HSE06 on r2SCAN geometries gives an O atom (bonded to 2 In and 2 Zn; 3.13 Å from the defect) at an O vacancy holding one H (charge -1; as H on metal; the missing O was bonded to 3 In and 1 Zn; nearest metals Zn at 1.7 Å, In at 2.0 Å, In at 2.3 Å, In at 2.3 Å and Zn at 3.0 Å) in a-InGaZnO4 (remark: such values missed their lab check; a learned potential made the glass; it may ionize in a larger cell; metals trap two of the electrons, and in HSE06 such forms are almost never as stable as charge +1) a NQCC C_Q for ¹⁷O of -3.19 MHz.